We ran optB88-vdW//rev-vdW-DF2 on the reaction Ru(dmpd)* + O* → Ru(CH3C(CH)CHC(CH2)CH3)* + OH* on Ru(10-15) (dmpd: 2,4-dimethylpentadienyl) (remark: this method puts whole depositions too far uphill) and found that its reaction energy for separately adsorbed reactants and products is 0.02 eV.
When 5-layer MoS2 with AbA BaB AbA BaB AbA stacking (anion positions in capital letters, lowest atomic plane first) is calculated with optB86b-vdW (remark: not checked against measurements), the E_v vs. top-surface vacuum level is -5.523 eV and the CBM energy referenced to the top-surface vacuum level is -4.552 eV.
We ran HSE06 ΔSCF on r2SCAN+rVV10 geometries on a C atom (bonded to 3 H and C; 2.3 Å above the adsorbate-free surface's top heavy atom) of intact adsorbed InEt3 on α-cristobalite SiO2 (101) with silanol number α_OH = 4.9 nm⁻² (single silanols) (coverage = 0.61/nm2) (remark: not checked against measurements) and found that its core-level C 1s binding-energy shift (relative to C bonded to 3 H and C in gaseous InEt3) is -0.28 eV.
We ran LAK on r2SCAN geometries on heavily silicon-doped GaAs (F-43m, 1.4×10²¹ dopant atoms/cm³ on 6.25% of the arsenic sites) (periodic charge-neutral doping, pristine r2SCAN lattice constants, SOC not included) (remark: not checked against measurements) and found that its relative band velocity at E_F (doped/undoped, with the dopant-array band-folding correction) is 1.02, its band-unfolding weight on the Fermi surface is 83 %, its Si-derived fraction of the band at the Fermi level E_F is 8.1 % and its pre-doping band weight on the replaced atom at E_F is 4.4 %.
We ran CCSD(T)//ωB97X-D3(BJ) on gaseous MoI4 (name: molybdenum tetraiodide) (remark: not checked against measurements) and found that its vertical ionization energy is 7.70 eV, its adiabatic ionization potential is 7.84 eV and its EA (adiabatic) is 3.01 eV.
We ran B3LYP-D4/C-PCM on the reaction Ge(OH)3-GeH3 + OH⁻ (Ge-Ge cleavage, aqueous, Ge cluster model) (with 3 extra explicit water molecules and 1 M etchant, via an associative route) (remark: this method missed its lab check; ωB97M-V's barriers for Ge and SiGe are far above those from measured etch rates) and found that its free energy difference at 25 °C between the two points that fix the ωB97M-V barrier (upper minus lower) is 87.7 kJ/mol.
When the reaction Ru(tmm)(CO)3 → C7H5O3Ru* + H* (by C-H scission; Ru(tmm)(CO)3 = tricarbonyl(trimethylenemethane)ruthenium) at a full inhibitor layer of 3-hexyne (bound by hexyne → C6H9* + ½ H2; 3.4 per nm²), less one molecule per cell, on Co (0001), bare (1.47 nm² supercell, gas pressure 10 Pa) is calculated with transition-state theory on rev-vdW-DF2//r2SCAN+rVV10 (remark: not checked against measurements; an unconfirmed saddle; the reference layer relaxed to a lower form; with estimated vibrations), the Arrhenius activation energy at 250 °C, relative to the adsorbed state is 0.93 eV, the log10[k(250 °C)/s⁻¹] for the adsorbed precursor state reacting is 4.1, the common logarithm of the rate coefficient for the reverse process (per second) at 250 °C is 10.0 and the log10 of the reactive sticking coefficient at 250 °C is -5.7.
We ran r2SCAN+rVV10 on rescaled rev-vdW-DF2 geometries on the (100) face of molybdenum with one titanium atom incorporated substitutionally in its first atomic layer (remark: the same calculation in rev-vdW-DF2 missed its lab check on pure metals; a whole plane shifted sideways, so it may depend on the slab's size) and found that its Ti-for-Mo substitution energy vs. solid titanium and molybdenum is -1.05 eV and its energy of segregation from the corresponding site 4.6 Å deep to this site (negative if favorable) is -0.50 eV.
When an N atom (bonded to 3 H, and to Ga of the surface; donating an H bond to O) of intact adsorbed NH3 on InGaZnO4 (amorphous, 6.9 surface OH per nm²) (coverage = 0.86/nm2) is calculated with PBEsol ΔSCF on r2SCAN+rVV10 geometries (remark: not checked against measurements; one small patch, and a learned potential made the glass; the surface is metastable, as it has a lower form), the nitrogen 1s core-electron binding energy shift (ΔCEBE) from N bonded to 3 H in gaseous NH3 is -0.30 eV.
When the addition of H⁺ and H2NSO3⁻ to [Ti(OH)4(H2O)2](aq) with loss of H2O to produce [Ti(H2NSO3)(OH)3(H2O)2](aq) (ligand, in any protonation state: sulfamate) is calculated with ωB97M-V/SMD//B3LYP-D4 with 12 explicit outer waters (remark: not checked against measurements, and ωB97M-V/SMD's mean absolute error on binding constants is 1.8 log units), the logarithm of the equilibrium constant (log_10 K) at 25 °C is 6.9 and the standard free energy of reaction (ΔG°_r, 25 °C) is -39.6 kJ/mol.
When the gas-phase reaction CoCl2(tmeda) → CoCl2 + tmeda (tmeda: tetramethylethylenediamine) is calculated with a collision-limit estimate on CCSD(T)//PBE0-D3(BJ) (remark: not checked against measurements), the upper limit of log10 k∞ (k∞ in s⁻¹) at 200 °C is -8.2, the upper limit of log10 k∞ (k∞ in s⁻¹) at 300 °C is -3.5 and the upper limit of log10 k∞ (k∞ in s⁻¹) at 400 °C is -0.3.
When the conversion of [Al(OH)3(H2O)2] to [Al(OH)4]⁻ in water by H⁺ dissociation coupled with H2O elimination is calculated with ωB97M-V/SMD//B3LYP-D4 with 12 explicit outer waters (remark: this method missed its lab check; the method's mean absolute error on like measurements is 1.6 log units), the acid ionization constant (pK_a) at 25 °C is 5.7 and the standard free energy of reaction (ΔG°_r, 25 °C) is 32.3 kJ/mol.